Calculated properties

## formation of surface-bound ethylcyclopentadienyl and SiCl₂ from adsorbed cyclo[C(CH₂CH₃)(SiCl₂)CHCHCHCH] on the Si termination of NiSi₂(111)
harmonic transition-state theory on r2SCAN+rVV10//rev-vdW-DF2 results
remark: the same calculation in rev-vdW-DF2 missed its lab check on barriers
log10 of the forward rate constant in s⁻¹ (200 °C): -3.2
log10 of the forward rate constant in s⁻¹ (300 °C): -0.3
log10 of the forward rate constant in s⁻¹ (400 °C): 1.8
log10 of the backward rate constant in s⁻¹ (300 °C, per site at unit coverages): -0.3

## SiCl* + H* → HCl* + Si* on Ru(0001)
harmonic transition-state theory on r2SCAN+rVV10//rev-vdW-DF2 results
remark: the same calculation in rev-vdW-DF2 missed its lab check on barriers; probably too high; only an estimate, as no saddle converged
log10 of the forward rate constant in s⁻¹ (200 °C, per site at unit coverages): -9.2
log10 of the forward rate constant in s⁻¹ (300 °C, per site at unit coverages): -4.9
log10 of the forward rate constant in s⁻¹ (400 °C, per site at unit coverages): -1.9
log10 of the backward rate constant in s⁻¹ (300 °C, per site at unit coverages): 9.6

## SiH₃CH₃* → CH₃* + SiH₃* on TiSi₂(021) (C49, Si-term., a < c < b)
harmonic transition-state theory on rev-vdW-DF2 results
remark: this method missed its lab check on barriers
log10 of the forward rate constant in s⁻¹ (200 °C): -3.2
log10 of the forward rate constant in s⁻¹ (300 °C): -0.6
log10 of the forward rate constant in s⁻¹ (400 °C): 1.2
log10 of the backward rate constant in s⁻¹ (300 °C, per site at unit coverages): -9.2
log10 of the reaction probability per collision from the gas (300 °C): -13.5

## the reaction Ni(tmeda)Cl2* + H* → Ni(tmeda)Cl* + HCl* on Ni-terminated δ-Ni2Si(100) (axes b < a < c), tmeda: tetramethylethylenediamine
harmonic transition-state theory on rev-vdW-DF2 results
remark: this method missed its lab check on barriers; only an estimate, as no saddle converged
log10 of the forward rate constant in s⁻¹ (200 °C, per site at unit coverages): 4.1
log10 of the forward rate constant in s⁻¹ (300 °C, per site at unit coverages): 6.0
log10 of the forward rate constant in s⁻¹ (400 °C, per site at unit coverages): 7.3
log10 of the backward rate constant in s⁻¹ (300 °C, per site at unit coverages): 1.7

## surface decomposition of AlH(CH₃)₂I* to AlH(CH₃)₂* + I* on the Al termination of θ-CuAl₂(001)
harmonic transition-state theory on r2SCAN+rVV10//rev-vdW-DF2 results
remark: the same calculation in rev-vdW-DF2 missed its lab check on barriers
log10 of the forward rate constant in s⁻¹ (200 °C): 13.0
log10 of the forward rate constant in s⁻¹ (300 °C): 13.1
log10 of the forward rate constant in s⁻¹ (400 °C): 13.0
log10 of the backward rate constant in s⁻¹ (300 °C, per site at unit coverages): 10.9

## loss of one Cl atom from adsorbed CH₃Cl to the Co(0001) surface, leaving CH₃* and Cl*
harmonic transition-state theory on r2SCAN+rVV10//rev-vdW-DF2 results
remark: the same calculation in rev-vdW-DF2 missed its lab check on barriers
log10 of the forward rate constant in s⁻¹ (200 °C): 11.0
log10 of the forward rate constant in s⁻¹ (300 °C): 11.5
log10 of the forward rate constant in s⁻¹ (400 °C): 11.9
log10 of the backward rate constant in s⁻¹ (300 °C, per site at unit coverages): -5.3
log10 of the reaction probability per collision from the gas (300 °C): 0.0

## the reaction Mo(cyclo[C(CH2)CHCHCHCHCH])* → Mo* + cyclo[C(CH2)CHCHCHCHCH]* on Mo(110)
harmonic transition-state theory on rev-vdW-DF2 results
remark: this method missed its lab check on barriers
log10 of the forward rate constant in s⁻¹ (200 °C): 5.9
log10 of the forward rate constant in s⁻¹ (300 °C): 7.1
log10 of the forward rate constant in s⁻¹ (400 °C): 7.9
log10 of the backward rate constant in s⁻¹ (300 °C, per site at unit coverages): 6.3

## reaction Ir(EtCp)(chd)* → Ir(cyclo[C(CHCH3)CHCHCHCH])(chd)* + H* on Ir(111) precovered with 7.4 O per nm², 1.61 nm² cell, chd: 1,3-cyclohexadiene
harmonic transition-state theory on optB88-vdW//rev-vdW-DF2 results
remark: the same calculation in rev-vdW-DF2 missed its lab check on clean surfaces' barriers; includes a transfer of charge that depends on the cell, and is probably overstated; an adsorbed state may be short-lived; the barrier may be too high, as the path starts above the reactants' lowest state; may be too fast, as any rise to the separated fragments isn't counted
log10 of the forward rate constant in s⁻¹ (200 °C): 0.8
log10 of the forward rate constant in s⁻¹ (300 °C): 2.8
log10 of the forward rate constant in s⁻¹ (400 °C): 4.2

## CHCHCH* → C₂H₂* + CH* on Al/Co-terminated CoAl(110)
harmonic transition-state theory on r2SCAN+rVV10//rev-vdW-DF2 results
remark: the same calculation in rev-vdW-DF2 missed its lab check on barriers; the slab's lower magnetic state isn't used
log10 of the forward rate constant in s⁻¹ (200 °C): 10.0
log10 of the forward rate constant in s⁻¹ (300 °C): 10.6
log10 of the forward rate constant in s⁻¹ (400 °C): 11.0
log10 of the backward rate constant in s⁻¹ (300 °C, per site at unit coverages): 1.1

## the reaction C2H5* → CH3CH* + H* on Al-terminated γ-TiAl(110)
harmonic transition-state theory on rev-vdW-DF2 results
remark: this method missed its lab check on barriers
log10 of the forward rate constant in s⁻¹ (200 °C): 6.6
log10 of the forward rate constant in s⁻¹ (300 °C): 7.6
log10 of the forward rate constant in s⁻¹ (400 °C): 8.3
log10 of the backward rate constant in s⁻¹ (300 °C, per site at unit coverages): 2.6

## reaction Sc(CH3CH(CH2)CH3)I2* → Sc(CH3C(CH2)CH3)I2* + H* on Al/Sc-terminated Al3Sc(111)
harmonic transition-state theory on optB88-vdW//rev-vdW-DF2 results
remark: the same calculation in rev-vdW-DF2 missed its lab check on barriers; the barrier may be too low, as DFT didn't follow the whole path
log10 of the forward rate constant in s⁻¹ (200 °C): 7.4
log10 of the forward rate constant in s⁻¹ (300 °C): 8.4
log10 of the forward rate constant in s⁻¹ (400 °C): 9.1
log10 of the backward rate constant in s⁻¹ (300 °C, per site at unit coverages): 6.8

## step in which adsorbed N₂H₄ and adsorbed Cl react to give adsorbed NH₂NH and adsorbed HCl on Ni(111)
harmonic transition-state theory on RPBE//rev-vdW-DF2 results
remark: probably too high; only an estimate, as no saddle converged
log10 of the forward rate constant in s⁻¹ (200 °C, per site at unit coverages): 1.0
log10 of the forward rate constant in s⁻¹ (300 °C, per site at unit coverages): 3.3
log10 of the forward rate constant in s⁻¹ (400 °C, per site at unit coverages): 5.0
log10 of the backward rate constant in s⁻¹ (300 °C, per site at unit coverages): 9.7

## CH₂N* → HCN* + H* on the Al-terminated Al₃Ta(110) surface
harmonic transition-state theory on RPBE//rev-vdW-DF2 results
log10 of the forward rate constant in s⁻¹ (200 °C): -1.8
log10 of the forward rate constant in s⁻¹ (300 °C): 0.9
log10 of the forward rate constant in s⁻¹ (400 °C): 2.8

## surface reaction SiI₃N(CH₃)₂_ads → N(CH₃)₂_ads + SiI₃_ads on TaSi₂(10-12), Si termination
harmonic transition-state theory on r2SCAN+rVV10//rev-vdW-DF2 results
remark: the same calculation in rev-vdW-DF2 missed its lab check on barriers; only an estimate, as no saddle converged; further bonds break past the saddle
log10 of the forward rate constant in s⁻¹ (200 °C): 10.6
log10 of the forward rate constant in s⁻¹ (300 °C): 10.9
log10 of the forward rate constant in s⁻¹ (400 °C): 11.1
log10 of the backward rate constant in s⁻¹ (300 °C, per site at unit coverages): -0.5
log10 of the reaction probability per collision from the gas (300 °C): -0.4

## the reaction Mo(C6H6)(NH3)* → Mo(C6H6)(NH2)* + H* on Mo/N-terminated β-Mo2N(001)
harmonic transition-state theory on r2SCAN+rVV10//rev-vdW-DF2 results
remark: the same calculation in rev-vdW-DF2 missed its lab check on barriers; close to its periodic image, so may depend on the cell's size
log10 of the forward rate constant in s⁻¹ (200 °C): 3.1
log10 of the forward rate constant in s⁻¹ (300 °C): 4.7
log10 of the forward rate constant in s⁻¹ (400 °C): 5.8

## loss of one O atom from adsorbed CH₂C(O)O to the Cu(111) surface, leaving CH₂CO* and O*
harmonic transition-state theory on r2SCAN+rVV10//rev-vdW-DF2 results
remark: the same calculation in rev-vdW-DF2 missed its lab check on barriers
log10 of the forward rate constant in s⁻¹ (200 °C): 2.1
log10 of the forward rate constant in s⁻¹ (300 °C): 4.3
log10 of the forward rate constant in s⁻¹ (400 °C): 5.8
log10 of the backward rate constant in s⁻¹ (300 °C, per site at unit coverages): 12.9

## the reaction SiHN(C(CH3)(NCH3))(CH3)* → Me-amd* + SiH* on Si-terminated IrSi(011) (axes b < a < c), Me-amd: N,N'-dimethylacetamidinate
harmonic transition-state theory on rev-vdW-DF2 results
remark: this method missed its lab check on barriers; the saddle has no imaginary mode on a rigid slab
log10 of the forward rate constant in s⁻¹ (200 °C): 4.1
log10 of the forward rate constant in s⁻¹ (300 °C): 5.5
log10 of the forward rate constant in s⁻¹ (400 °C): 6.5
log10 of the backward rate constant in s⁻¹ (300 °C, per site at unit coverages): 8.7

## reaction Al(hfac)* → Al* + hfac* on Rh(111), hfac: hexafluoroacetylacetonate
harmonic transition-state theory on r2SCAN+rVV10//rev-vdW-DF2 results
remark: the same calculation in rev-vdW-DF2 missed its lab check on barriers; the slab's lower magnetic state isn't used
log10 of the forward rate constant in s⁻¹ (200 °C): -3.7
log10 of the forward rate constant in s⁻¹ (300 °C): -0.8
log10 of the forward rate constant in s⁻¹ (400 °C): 1.3
log10 of the backward rate constant in s⁻¹ (300 °C, per site at unit coverages): 9.8

## the reaction Al(CH3)2F* → Al(CH3)F* + CH3* on Al-terminated RuAl(100)
harmonic transition-state theory on RPBE//rev-vdW-DF2 results
remark: the saddle has no imaginary mode on a rigid slab
log10 of the forward rate constant in s⁻¹ (200 °C): 5.4
log10 of the forward rate constant in s⁻¹ (300 °C): 6.6
log10 of the forward rate constant in s⁻¹ (400 °C): 7.5
log10 of the backward rate constant in s⁻¹ (300 °C, per site at unit coverages): 7.9
log10 of the reaction probability per collision from the gas (300 °C): -2.9

## *AlI₃ + *NiCl₂ → *AlClI₃ + *NiCl on the mixed Al/Ni-terminated NiAl(110) surface
harmonic transition-state theory on optB88-vdW//rev-vdW-DF2 results
remark: the same calculation in rev-vdW-DF2 missed its lab check on barriers; close to its periodic image, so may depend on the cell's size; only an estimate, as no saddle converged; further bonds break past the saddle
log10 of the forward rate constant in s⁻¹ (200 °C, per site at unit coverages): 7.7
log10 of the forward rate constant in s⁻¹ (300 °C, per site at unit coverages): 8.5
log10 of the forward rate constant in s⁻¹ (400 °C, per site at unit coverages): 9.0

## reaction CoCp(CO)* → Co(Cp)* + CO* on Si-terminated CoSi2(111)
harmonic transition-state theory on r2SCAN+rVV10//rev-vdW-DF2 results
remark: the same calculation in rev-vdW-DF2 missed its lab check on barriers
log10 of the forward rate constant in s⁻¹ (200 °C): 8.3
log10 of the forward rate constant in s⁻¹ (300 °C): 9.2
log10 of the forward rate constant in s⁻¹ (400 °C): 9.9
log10 of the backward rate constant in s⁻¹ (300 °C, per site at unit coverages): -1.4

## the reaction W(CH3)Cl4* → WCl4* + CH3* on W(110)
harmonic transition-state theory on optB88-vdW//rev-vdW-DF2 results
remark: the same calculation in rev-vdW-DF2 missed its lab check on barriers
log10 of the forward rate constant in s⁻¹ (200 °C): 8.1
log10 of the forward rate constant in s⁻¹ (300 °C): 9.0
log10 of the forward rate constant in s⁻¹ (400 °C): 9.5
log10 of the backward rate constant in s⁻¹ (300 °C, per site at unit coverages): 4.1

## Rh(CH₂CHCH₂)₃(a) → Rh(CH₂CHCH₂)₂(CH₂CHCH)(a) + H(a) on RhAl(110)-Al/Rh
harmonic transition-state theory on rev-vdW-DF2 results
remark: this method missed its lab check on barriers; the barrier may be too low, as DFT didn't follow the whole path
log10 of the forward rate constant in s⁻¹ (200 °C): 8.0
log10 of the forward rate constant in s⁻¹ (300 °C): 8.9
log10 of the forward rate constant in s⁻¹ (400 °C): 9.5
log10 of the backward rate constant in s⁻¹ (300 °C, per site at unit coverages): -5.7
log10 of the reaction probability per collision from the gas (300 °C): -1.8

## reaction Ni(iPr-amd)2* + H* → Ni(iPr-amd)* + HiPr-amd* on Ni/Si-terminated NiSi(111), HiPr-amd: N,N'-diisopropylacetamidine, iPr-amd: N,N'-diisopropylacetamidinate
harmonic transition-state theory on r2SCAN+rVV10//rev-vdW-DF2 results
remark: the same calculation in rev-vdW-DF2 missed its lab check on barriers; the path may rise further; the barrier may be far too high, as the path may not begin at the reactant's lowest pose; only an estimate, as no saddle converged
log10 of the forward rate constant in s⁻¹ (200 °C, per site at unit coverages): -6.0
log10 of the forward rate constant in s⁻¹ (300 °C, per site at unit coverages): -2.9
log10 of the forward rate constant in s⁻¹ (400 °C, per site at unit coverages): -0.7
log10 of the backward rate constant in s⁻¹ (300 °C, per site at unit coverages): -22.7